CuCN2 [Cmcm]; DFT-r2SCAN; mean Bader basin volume (Cu) 10.2 Å³; mean Bader basin volume (C) 6.3 Å³; mean Bader basin volume (N) 13.7 Å³
Al2Sr2TlF11 [I4/mmm, no. 139]; DFT-HSE06; calculated band gap 7.16 eV